Simulation summary

1. Mo at the [1$\bar{2}$10](20$\bar{2}$1) STGB in hcp Ru (tilt axis [1$\bar{2}$10], boundary plane (20$\bar{2}$1)), solute at the most compressed Ru site of the GB, 1 atom per 0.72 nm²: r2SCAN (remark: this method missed its lab check) dopant or impurity segregation energy, bulk Ru substitutional site as zero (negative if trapped) 0.05 eV